Computed values

We ran LAK on r2SCAN geometries on an In atom (neighbours O at 2.11, 2.12, 2.14, 2.26, 2.32 and 2.38 Å; H at 2.20 Å; nearest metal In at 3.24 Å; 2.2 Å from the defect) at interstitial H (charge 0; as H on metal; nearest metals In at 2.2 Å, In at 2.6 Å, Ga at 2.6 Å, In at 2.7 Å and In at 3.0 Å) in amorphous phase of In-Ga-Zn-O with 4:1:1 cation stoichiometry (remark: a learned potential made the glass; the structure isn't a minimum in HSE06; this form is never the stable one in HSE06) and found that its net s spin on the atom (in its PAW sphere) is -0.013 electrons, its net p spin on the atom (in its PAW sphere) is -0.006 electrons and its net d spin on the atom (in its PAW sphere) is 0.010 electrons.
When the conversion of adsorbed Al(CH3)2Cl and adsorbed TaI5 into adsorbed Al(CH3)2ClI and adsorbed TaI4 on Al-terminated Al3Ta(110) is calculated with rev-vdW-DF2 (remark: close to its periodic image, so may depend on the cell's size; further bonds break past the saddle), the Ta-I distance in the transition state (breaking bond) is 3.44 Å, the Al-I distance in the transition state (forming bond) is 3.05 Å, the magnitude of the transition state's imaginary frequency (rigid slab) is 76 cm-1, the net Bader charge on the adsorbate in the transition state is -3.27 e and the zero-point correction to the forward barrier is 0.00 eV.
When CH3CH(O)CH2N(CH2)CH2* decomposition to CH3CH(O)CH2NCH2* + CH2* on an Ni-terminated δ-Ni2Si(100) slab with axes labelled so that b < a < c is calculated with harmonic transition-state theory on optB88-vdW//rev-vdW-DF2 (remark: the same calculation in rev-vdW-DF2 missed its lab check on barriers), the log10 of the forward rate constant in s⁻¹ (200 °C) is 0.0, the log10 of the forward rate constant in s⁻¹ (300 °C) is 2.4, the log10 of the forward rate constant in s⁻¹ (400 °C) is 4.0 and the log10 of the backward rate constant in s⁻¹ (300 °C, per site at unit coverages) is 2.3.
When an O atom (bonded to 1 Ga and 2 Zn; 3.84 Å from the defect) at interstitial H (charge +1; as a hydroxyl; nearest metals Ga at 2.4 Å, Ga at 2.6 Å, Zn at 2.7 Å, Zn at 2.9 Å and In at 3.2 Å) in low-density non-crystalline InGaZnO4 (mass density 4.75 g/cm³) is calculated with DFT-r2SCAN (remark: such values missed their lab check; a learned potential made the glass), the quadrupole coupling C_Q of ¹⁷O is 3.90 MHz and the field-gradient asymmetry η is 0.83.